Computed values

Mg_5/InP(110) (clean surface), best structure from the search, no reaction with the substrate | r2SCAN+rVV10 (remark: this method missed its lab check; a larger cell may hold a lower, longer shape; the flat form isn't level) | E_f/atom, referenced to the bulk metal: 0.04 eV | mean adsorption energy per atom relative to free atoms (positive = exothermic): 1.78 eV | dissociation energy into adsorbed 3-atom and 2-atom clusters: 0.34 eV
4-atom Nb cluster on CH3-terminated Si(111), with one CH3 per top-layer Si atom, best structure from the search, no reaction with the substrate | r2SCAN+rVV10 (remark: this method missed its lab check; rests on an intact structure that is metastable against reacting with the surface) | E_f/atom, referenced to the bulk metal: 3.51 eV | mean adsorption energy per atom relative to free atoms (positive = exothermic): 3.25 eV | dissociation energy into adsorbed 2-atom and 2-atom clusters: 4.61 eV
cobalt cluster (4 atoms) on SiO2 (α-cristobalite, (101) surface, 4.9 NH2 per nm²), best structure from the search, no reaction with the substrate | r2SCAN+rVV10 (remark: this method missed its lab check; may include a change of the surface itself; rests on an intact structure that is metastable against reacting with the surface; the surface is metastable, as it has a lower form; the reference is hcp Co, though this method puts fcc lower) | E_f/atom, referenced to the bulk metal: 2.47 eV
adsorbed palladium cluster of 2 atoms on single-layer MoTe2, best structure from the search, no reaction with the substrate | r2SCAN+rVV10 (remark: this method missed its lab check; this method wrongly makes the bulk metal magnetic) | E_f/atom, referenced to the bulk metal: 1.67 eV
cluster of 6 Nb atoms on freestanding single-layer MoS2 with one S vacancy per 16 top-layer S sites, best structure from the search, no reaction with the substrate | PBEsol (remark: the same calculation in r2SCAN+rVV10 missed its lab check; rests on an intact structure that is metastable against reacting with the surface) | E_f/atom, referenced to the bulk metal: 1.74 eV
a 5-atom Re cluster on monolayer MoSe2, lowest form found, unreacted with the surface | PBEsol (remark: the same calculation in r2SCAN+rVV10 missed its lab check) | E_f/atom, referenced to the bulk metal: 3.57 eV | mean adsorption energy per atom relative to free atoms (positive = exothermic): 5.22 eV